DFT results

With r²SCAN, we obtain for a neutral La antisite on the Au site in tetragonal AuLa2LiO2Te2 (space group P-4m2) (32-site supercell, all Δμ = 0 relative to the elemental phases) an energy of formation of -0.7 eV. With r²SCAN+rVV10, we obtain for a neutral missing Si atom (site 3 of 3) in cubic Fe8Mn3Si5 (space group Pm-3m) (32-site supercell, all Δμ = 0 relative to the elemental phases) (remark: doubtful) an energy of formation of 3.6 eV. Calculations on a neutral Sr-on-La antisite in SrLa2Ni9 (space group R-3m) (36-atom cell, from the pure elements) with BEEF-vdW (remark: doubtful: it includes the strain energy of another functional's geometry) yield an energy of formation of 1.2 eV. With rVV10, we obtain for a neutral missing Se atom (next to 3 Pt) in trigonal PtTaS2Se2 (space group P3m1) (24-site supercell, all Δμ = 0 relative to the elemental phases) an energy of formation of 1.5 eV. With HSE06, we obtain for a neutral missing In atom (4-fold site) in trigonal Ga4In2N5As (space group P3) (36-site supercell, all Δμ = 0 relative to the elemental phases) (remark: doubtful: it includes the strain energy of another functional's geometry) an energy of formation of 6.3 eV. Calculations on a neutral missing Hf atom in cubic HfGe (space group Fm-3m) (Ge-rich limit, 32-atom supercell) with PBEsol yield an energy of formation of 2.5 eV. Calculations on neutral interstitial O in monoclinic O2I (space group P2_1/c) (O-rich limit, 24-atom supercell) with r²SCAN+D4 yield an energy of formation of 0.3 eV. With HSE06, we obtain for a neutral Ni antisite on the Zr site in monoclinic NiNbZrP (space group P2_1/m) (32-site supercell, all Δμ = 0 relative to the elemental phases) (remark: doubtful: it includes the strain energy of another functional's geometry) an energy of formation of 2.8 eV. Calculations on a neutral missing Pt atom (site 2 of 2) in trigonal Pt3TiSe8 (space group P-3m1) (36-site supercell, all Δμ = 0 relative to the elemental phases) with rVV10 yield an energy of formation of 3.0 eV. With r²SCAN+D3(BJ), we obtain for a neutral Se antisite on the S site (site 2 of 4) in a sheet of Hf5S8Se2 (30-site supercell, all Δμ = 0 relative to the elemental phases) (remark: doubtful: it includes the strain energy of another functional's geometry) an energy of formation of 0.5 eV. Calculations on a neutral missing Cu atom (16-fold site) in cubic Cu5La (space group F-43m) (La-rich limit, 24-atom supercell) with PBEsol yield an energy of formation of 0.8 eV. Calculations on a neutral missing Os atom in monoclinic OsRuSe4 (space group P2/m) (24-site supercell, all Δμ = 0 relative to the elemental phases) with r²SCAN yield an energy of formation of 1.5 eV. Calculations on neutral interstitial Te in trigonal Pt2Ti2Se5Te3 (space group P3m1) (36-site supercell, all Δμ = 0 relative to the elemental phases) with PET-OMat-S (machine-learned potential) (remark: doubtful: it includes the strain energy of another functional's geometry) yield an energy of formation of 1.1 eV. With r²SCAN, we obtain for a neutral Ir antisite on the Zn site in trigonal Sn2Ir2Zn (space group P-3m1) (30-site supercell, all Δμ = 0 relative to the elemental phases) an energy of formation of 1.5 eV. With r²SCAN, we obtain for a neutral missing Zr atom in cubic ZrHf3C4 (space group Pm-3m) (32-site supercell, all Δμ = 0 relative to the elemental phases) (remark: doubtful: the cell's symmetry or starting geometry may have kept it from a lower structure) an energy of formation of 9.4 eV. With SevenNet-l3i5 (machine-learned potential), we obtain for a neutral missing P atom (next to 1 Ag, 2 Hg and 1 P) in monoclinic Hg4Ag5P8Cl5 (space group C2/m) (44-site supercell, all Δμ = 0 relative to the elemental phases) an energy of formation of 1.5 eV.